## Si–Si scission by aqueous HF/CH3COOH in Si(SiH3)F2-SiH3 (Si cluster model), 3 further explicit waters, etchant at 1 mol/L, its parts already together, associative path
ωB97M-V/C-PCM//B3LYP-D4 results
remark: this method missed its lab check
Gibbs energy of the reactant complex relative to the separated reactants (25 °C): 23.9 kJ/mol
Gibbs energy of the first transition state relative to the separated reactants (Si-F forms and 2 H transfers, 25 °C): 34.5 kJ/mol
Gibbs energy of the first intermediate relative to the separated reactants (adduct, 25 °C): 22.2 kJ/mol
Gibbs energy of the second intermediate relative to the separated reactants (with the bond broken and a new group on the center, 25 °C): 86.8 kJ/mol
Gibbs energy of the product complex relative to the separated reactants (25 °C): -100.6 kJ/mol

## aqueous GeH(GeH3)2–H + F⁻ reaction (Ge–H scission, cluster model of germanium), 2 further explicit waters, etchant at 1 mol/L, direct path with no adduct
ωB97M-V/SMD//B3LYP-D4 results
remark: this method missed its lab check
Gibbs energy of the reactant complex relative to the separated reactants (25 °C): 29.4 kJ/mol
Gibbs energy of the transition state relative to the separated reactants (Ge-F forms, Ge-H breaks and H transfer, 25 °C): 165.4 kJ/mol
Gibbs energy of the product complex relative to the separated reactants (25 °C): 40.0 kJ/mol